DFT results

* Y2ScAl5N8 (P1): GGA-PBEsol harmonic average of the effective mass of holes over crystal directions 0.507 m_0, E_mix (ref. YSc3N4 and YAl3N4, both C2/m) 47.31 meV atom⁻¹
* Ca2GaTaO6 (I4/m): GGA-PBEsol heat of formation -2.86 eV/atom
* B2CSe (R3m), atomically thin sheet, N = 3 layers: LAK effective mass of electrons 0.74 m_0
* SnCN2H5I2Br (Pm): LDA effective mass of electrons 0.27 m_0
* Sr3GaN3 (P6_3/m): r²SCAN Hill-averaged shear modulus GH 41.17 GPa, modulus of elasticity (Hill average) 102.6 GPa, elastic stiffness c11 120.0 GPa, elastic stiffness c12 32.26 GPa, elastic stiffness c13 42.61 GPa, elastic stiffness c33 133.0 GPa
* ZrSn3S8 (P2/m): r2SCAN+D3(BJ) effective mass of electrons 0.53 m_0
* willemite-II Si3N4 (I-43d), neutral N vacancy, 28-atom cell, N-rich: r²SCAN E_f 5.98 eV
* Ga6P5As (Pmm2), neutral As-on-P antisite (As_P) (site 2 of 3), 24-site supercell, all Δμ = 0 relative to the elemental phases: PBEsol+D3 (remark: doubtful: it includes the strain energy of another functional's geometry) E_f 0.11 eV
* (010) Ta2W2Mo surface (Fmm2), film thickness 4.6 Å: r²SCAN (remark: doubtful: it includes the strain energy of another functional's geometry) surface formation energy 2.99 J/m^2
* Cs3Cu2AuZr3N6 (C222): MACE-MPA-0 (machine-learned potential) heat of formation -0.41 eV/atom
* In4ScAlAs4N2 (P3m1): GGA-PBEsol mean atomic volume 22.4 Å³ per atom
* Sb2SeTe2, Se-site S (S_Se) in a sheet, 1/7 substitution: HSE06 calculated widest gap in the density of states around EF 1.222 eV, calculated electronic gap between occupied and empty levels 1.222 eV
* (11-20) CdZnSe2 surface (P3m1), film thickness 6.1 Å: LDA ionization potential 6.02 eV
* ZrN (P63/mmc), neutral Zr vacancy, 36-atom cell, Zr-rich: PET-OMat-S (machine-learned potential) E_f 4.00 eV
* ZrSe2 (P-3m1): PET-OMat-S+D3(BJ) (machine-learned potential) bulk modulus K 41 GPa
* VMoN2 (P-3m1), (10-10) surface, 7.2 Å film: r²SCAN workfunction 4.38 eV